DFT-r2SCAN gives NbBi (P4/nmm, no. 129) a mean atomic volume of 25.1 Å^3/atom.
DFT-r2SCAN gives Zr4N5 (I4/m, no. 87) an E_form of -1.79 eV per atom.
Boltzmann equation in r2SCAN predicts that HfTa3O6 (R-3) (temperature: 300) has a BTE-calculated mean phonon thermal conductivity κph at room temperature using the r²SCAN functional of 12.89 W/m-K, a worst-direction phonon thermal conductivity kph at room temperature (Boltzmann transport, r2SCAN) of 12.17 W/m-K, a max/min LTC anisotropy at room temperature (DFT-r2SCAN + BTE) of 1.18, a mean phonon Γ/ω at room temperature (r2SCAN BTE) of 0.89 % and a proportion of κL due to wave-like phonon tunnelling at room temperature (Boltzmann equation, r2SCAN) of 1.50 %.
PBE0 predicts that Mg3Nb2O8 (P2/c, no. 13) has a net spin moment of 0.00 Bohr magnetons per atom.
r2SCAN+rVV10 predicts that ZnBe2Se3 (Cc) has a density of 4.74 g/cc, a decomposition energy (negative if stable) of 12 meV/atom and a cohesive energy per atom of 3.82 eV per atom.
DFT-r2SCAN gives Mg7Si2B10 (P-6m2) a modulus of elasticity in shear of 90 GPa and a Young modulus of 217 GPa.
DFT-r2SCAN gives a (110)-oriented surface of ZnPtTeO6 (P4_2nm, no. 102) a γ_surf of 1.27 J/m^2.
DFT-r2SCAN predicts that Sr18NiTi6Ge2O36 (Fmmm, no. 69) has a mean atomic volume of 13.4 Å^3/atom.
DFT-PBEsol predicts that the (110) surface of W2Si3O12 (Cccm) has a γ_surf of 0.85 J/m^2.
r2SCAN+D4 gives Zr4N4SCl2 (R-3m, no. 166) a net spin moment of 0.00 Bohr magnetons per atom.
DFT-r2SCAN gives AgCuZn2Au2Si2Te8 (P-4) a bulk modulus of 54 GPa.
DFT-r2SCAN gives CaTa2N4 (C2/m, no. 12) a net spin moment of 0.00 Bohr magnetons per atom.
DFT-r2SCAN predicts that Ac2Sb3S2 (Cmcm, no. 63) has a density of 7.07 g/cc, a decomposition energy (negative if stable) of 106 meV/atom, a cohesive energy per atom of 4.42 eV per atom and a DOS at EF of 0.20 per eV per atom.
phonons alone in r2SCAN, at 300 K gives Hf2O (P-3m1) a mean free path of conduction electrons at room temperature with the r2SCAN meta-GGA of 8.5 nm.
DFT-r2SCAN predicts that Be2SeS (P-4m2, no. 115) has a mean atomic volume of 15.8 Å^3/atom.
r2SCAN, from the optical spectrum gives Ni3GeSi5 (P3m1, no. 156) a plasma frequency of the conduction electrons of 5.34 eV.
DFT-r2SCAN gives Zn3AlPS3 (Amm2) a r2SCAN high-frequency relative permittivity of 5.89.
DFT-r2SCAN gives Y6WO12 (R-3, no. 148) a lattice thermal conductivity along the a axis at room temperature from the Boltzmann transport equation with r2SCAN of 4.06 W/m-K, a κph(300 K) parallel to b from the Peierls–Boltzmann equation at the r²SCAN level of 4.06 W/m-K, a lattice contribution to the c-axis thermal conductivity at room temperature from Boltzmann transport theory at the r2SCAN level of 5.41 W/m-K, a phonon mean free path at 50% cumulative lattice thermal conductivity at room temperature (BTE, r2SCAN) of 41.8 nm, an isotope-pure κph at room temperature, averaged over directions (BTE, r2SCAN) of 4.51 W/m-K and a 4ph scattering rate Γ_4ph normalised by the total rate for heat-carrying modes at room temperature (BTE with r2SCAN force constants) of 8.7 %.
vdW-DF3-opt2 predicts that HfSiTe3 (R-3, no. 148) has a density of 6.79 g/cc, a decomposition energy (negative if stable) of 87 meV/atom and a DOS at EF of 0.39 per eV per atom.
DFT-r2SCAN predicts that a (101)-oriented surface of LiCaCuSiS4 (I-4, no. 82) has a γ_surf of 0.48 J/m^2.
r2SCAN+U gives LaTi(BO3)2 (P21/m) a mean atomic volume of 11.5 Å^3/atom.
r2SCAN+rVV10 predicts that CsRbCd3Te4 (Ima2, no. 46) has a modulus of elasticity in shear of 9 GPa and a Young modulus of 24 GPa.
DFT-r2SCAN predicts that Ag2IBr (I-42d, no. 122) has a r2SCAN high-frequency relative permittivity of 4.41.
DFT-r2SCAN gives a (110)-oriented surface of silicon telluride (Si2Te3) (C2/c, no. 15) a γ_surf of 0.04 J/m^2.